Crystal	Symmetry	Case	Theory	Remark	Lattice thermal conductivity κ_L at 300 K in the mass-only approximation for defect scattering [W/m-K]
rhombohedral ZnInGaO<sub>4</sub>	R3m, #160	boron replacing zinc, ordered model, charge +1, no free-carrier scattering, 1e20 defects/cm³, averaged over directions	PBEsol (partly with r²SCAN force constants) + T-matrix and Boltzmann transport	the same calculation in r2SCAN missed its lab check on dopants that give free carriers; the real, disordered material conducts heat much less well	21.9